{"formula": "cubic Fr2NaFeCl6", "sg": "Fm-3m, no. 225", "case": "(110)-oriented surface, film 11.0 angstroms in thickness", "xc": "HSE", "largest spin moment on one atom [μB]": 4.195}
{"formula": "tetragonal PtAuSn4", "sg": "P4/mmm, no. 123", "case": "(101)-oriented surface, film 3.8 angstroms in thickness", "xc": "AM05", "remark": "doubtful: it includes the strain energy of another functional's geometry", "surface energy [J/m2]": 0.59}
{"formula": "monoclinic SnTeO5", "sg": "C2/c, no. 15", "xc": "r²SCAN", "formation energy [eV/atom]": -1.17}
{"formula": "cubic TiAu2Al", "sg": "Fm-3m, no. 225", "case": "Pt_Au, on 1 of 16 sublattice sites", "xc": "r²SCAN", "density of states within about 0.4 eV of the Fermi level [states/eV per atom]": 0.534}
{"formula": "orthorhombic BaMg2Au", "sg": "Cmcm, no. 63", "case": "(001)-oriented surface, film 16.8 angstroms in thickness", "xc": "r2SCAN+SOC", "calculated band gap [eV]": 0.00}
{"formula": "orthorhombic RbAgO2", "sg": "Cmcm, no. 63", "case": "(100)-oriented surface, film 4.6 angstroms in thickness", "xc": "r2SCAN+rVV10", "calculated smallest direct gap [eV]": 1.745}
{"formula": "hexagonal Mg2Al3B10", "sg": "P6/mmm, no. 191", "xc": "HISS", "bulk modulus [GPa]": 191}
{"formula": "HfZrTa2Nb2", "sg": "Cm", "xc": "LDA", "density of states within about 0.4 eV of the Fermi level [states/eV per atom]": 1.321}
{"formula": "orthorhombic InAlBP3", "sg": "Pmn21, no. 31", "case": "(110)-oriented surface, film 10.5 angstroms in thickness", "xc": "GGA-PBEsol", "ionization energy [eV]": 4.92}
{"formula": "FrMnF3", "sg": "Pm-3m", "xc": "r²SCAN", "calculated widest gap near the Fermi level [eV]": 4.184, "calculated gap between filled and empty levels [eV]": 4.184}
{"formula": "LaSi", "sg": "Cmcm", "xc": "r²SCAN", "formation energy [eV/atom]": -0.81, "experiment": "LaSi (Pnma): formation enthalpy = -130 kJ/mol (298 K)"}
{"formula": "tetragonal NiIn5", "sg": "I4/mcm, no. 140", "case": "neutral V_Ni, 24-atom simulation cell", "xc": "r²SCAN", "density of states within about 0.4 eV of the Fermi level [states/eV per atom]": 0.362}